Relaxed structures from a DFT study of a free-standing (111) film of 8 cation layers cut from non-polar orthorhombic (Pbcn) HfO2; indexed on a 4.9 × 5.7 × 5.2 Å cell, bare

They can include metastable forms, forms that only their symmetry keeps from distorting, and reference structures, such as a clean host or a free molecule. Many lattices were held, and may come from another functional. Learned potentials proposed many of the starting structures, and made any amorphous part.

A film (32 Hf and 64 O atoms), relaxed in r2SCAN+rVV10:
96
Lattice="7.1478 0 0 -3.3584 6.7313 0 0 0 35.9" pbc="T T F"
O -0.063 3.156 7.006
O 4.182 3.812 7.22
O 2.23 1.284 7.264
O 5.707 0.419 7.495
Hf 0.316 1.454 7.922
Hf 3.954 1.838 7.989
Hf -1.15 4.361 8.182
Hf 2.733 5.104 8.244
O -2.561 6.002 8.589
O 0.705 5.132 8.652
O 5.792 2.569 9.112
O 2.918 3.285 9.255
O 3.652 0.868 9.746
O 0.816 1.532 9.956
O 2.601 5.872 10.163
O -1.179 4.807 10.385
Hf 0.628 5.838 10.7
Hf -2.674 6.286 10.813
Hf 2.605 2.279 10.986
Hf -0.73 2.722 11.099
O 1.11 3.743 11.41
O 4.472 2.631 11.653
O 2.43 0.289 11.837
O -0.327 1.007 12.106
O 3.986 5.247 12.508
O 1.217 5.991 12.758
O -0.842 3.684 13.009
O 2.512 2.541 13.21
Hf 4.362 3.547 13.576
Hf 1.037 4.022 13.642
Hf 3 6.702 13.798
Hf 3.027 0.451 13.872
O 4.874 1.45 14.235
O 1.092 0.293 14.458
O 2.822 4.735 14.668
O 0.086 5.49 14.944
O 0.566 2.958 15.322
O 4.968 3.701 15.603
O 2.909 1.422 15.795
O 6.276 0.248 16.022
Hf 0.977 1.255 16.382
Hf 4.791 1.719 16.464
Hf -0.395 4.418 16.618
Hf 3.421 4.89 16.7
O -1.878 5.894 17.058
O 1.489 4.72 17.283
O -0.574 2.439 17.486
O 3.836 3.191 17.768
O 4.31 0.654 18.132
O 1.572 1.407 18.414
O 3.3 5.856 18.617
O -0.481 4.684 18.842
Hf 1.367 5.687 19.2
Hf -1.965 6.159 19.282
Hf 3.355 2.127 19.436
Hf 0.022 2.592 19.518
O 1.871 3.598 19.877
O 5.238 2.425 20.105
O 3.179 0.145 20.297
O 0.433 0.889 20.578
O -2.445 5.088 20.956
O 1.967 5.842 21.232
O -0.094 3.554 21.441
O 3.273 2.396 21.665
Hf 5.12 3.396 22.028
Hf 1.789 3.875 22.102
Hf 3.785 0.299 22.323
Hf 3.752 6.556 22.258
O 5.635 1.305 22.689
O 1.841 0.162 22.891
O 3.571 4.586 23.142
O 0.803 5.331 23.392
O 1.326 2.839 23.793
O -1.431 3.557 24.064
O 3.675 1.215 24.247
O 7.037 0.103 24.49
Hf 1.729 1.124 24.801
Hf 5.542 1.567 24.914
Hf 0.315 4.292 25.086
Hf 4.161 4.739 25.2
O -1.179 5.77 25.515
O 2.187 4.705 25.738
O 0.183 2.314 25.944
O 4.495 2.978 26.154
O 5.229 0.56 26.645
O 2.355 1.276 26.789
O 4.083 5.445 27.248
O 0.202 4.575 27.312
Hf 2.055 5.473 27.656
Hf -1.209 6.215 27.718
Hf 4.193 2.007 27.911
Hf 0.683 2.391 27.978
O 2.44 3.426 28.405
O -1.231 2.562 28.636
O 3.965 0.034 28.68
O 1.062 0.69 28.894
